First-principles data

| crystal | space group | functional | formation energy [eV/atom] |
|---|---|---|---|
| Al4FeZr | P4/nmm, No. 129 | r2SCAN meta-GGA | -0.41 |
| perovskite BaZrS3 | Pnma | r²SCAN+rVV10 | -2.16 |
| Co6NiPt | Fm-3m | r2SCAN meta-GGA | -0.02 |
| Fe4Nb4Ge3Si4 | I4/mmm, No. 139 | r2SCAN meta-GGA | -0.41 |
| InMg4PSe4 | Pmn21, No. 31 | r²SCAN+rVV10 | -1.22 |
| Y2BiO5 | P-1 | r²SCAN+rVV10 | -2.91 |
| InVRh2 | Fm-3m, No. 225 | r2SCAN meta-GGA | -0.41 |
| Ca2ZrO4 | Pbam | r2SCAN meta-GGA | -3.49 |
| Al3Co6Fe2Zr | Immm, No. 71 | r2SCAN meta-GGA | -0.39 |
| Al3IrMo | Cmcm, No. 63 | r2SCAN meta-GGA | -0.50 |
| Mg3SnP2Se2 | Pmc21 | r2SCAN meta-GGA | -0.94 |
| PdGeO4 | I41md | r2SCAN meta-GGA | -1.12 |